[DFT-r2SCAN] tetragonal Hf2TaPd (space group P4/mmm): Vzz at the Hf nucleus = 3.04 ×10²¹ V/m², hafnium electric field gradient (EFG) asymmetry parameter = 0.00, Hf quadrupolar coupling magnitude = 248 MHz, max. NQR freq. (Hf) = 53.1 MHz, Vzz at the Ta nucleus = 28.0 ×10²¹ V/m², tantalum electric field gradient (EFG) asymmetry parameter = 0.00
[DFT-r2SCAN] PtAuIn4 (space group P4/mmm): elastic modulus c11 = 129 GPa, elastic modulus c12 = 67.0 GPa, elastic modulus c13 = 72.9 GPa, elastic modulus c33 = 121 GPa, elastic modulus c44 = 31.8 GPa, elastic modulus c66 = 26.0 GPa